Computed values

PBEsol on HSE06 geometries predicts that Al on Ti's site in anatase TiO2 [I41/amd] (charge +1, spin 1, about Cs symmetry, nucleus: Ti with 6 O at 1.85 to 2.10 Å, 2.1 Å from the atom with the most spin) (remark: a lower, rearranged state exists) has an isotropic ⁴⁷Ti hyperfine coupling a of 1.43 MHz, an axial ⁴⁷Ti hyperfine coupling b (A∥ = a + 2b) of -0.08 MHz, a quadrupole coupling eQVzz/h of ⁴⁷Ti of 21.7 MHz and a net spin on the atom (in its Voronoi cell) of -0.023 electrons.